In the lab, bulk SiO2 (quartz, P3121) shows a band gap of 9.0 eV (approximate). The (0001) facet of quartz (silica) (No. 154) (9.1 Å film) was studied in HSE06@PBE, where its calculated bandgap energy equals 5.63 eV.
tetragonal silicon disulfide was studied in HSE06 hybrid DFT, where its calculated bandgap energy equals 4.37 eV.